Calculated properties

intermetallic Hf5Ru4Ni (space group P4/mmm, #123), (110) slab, 6.8 Å thin film; r²SCAN+rVV10 (remark: doubtful); density of states within about 0.2 eV of the Fermi level: 0.583 states/eV per atom
intermetallic PdNi3 (space group R-3m, #166), (11-20) slab, 3.9 Å thin film; LDA+SOC; density of states within about 0.2 eV of the Fermi level: 1.963 states/eV per atom; largest spin moment on one atom: 0.809 μB; largest orbital moment on one atom, in size: 0.067 μB
zirconium telluride ZrTe3 (space group P21/m, #11), two-dimensional (2D) nanosheet, 1 layer thick; r²SCAN+SOC; density of states within about 0.2 eV of the Fermi level: 0.257 states/eV per atom
MnAu2Zn (space group Fm-3m); optPBE-vdW; density of states within about 0.2 eV of the Fermi level: 0.464 states/eV per atom; mean Fermi velocity: 7.664 10⁵ m/s; spin polarisation near the Fermi level: -34.72 %; largest spin moment on one atom: 3.793 μB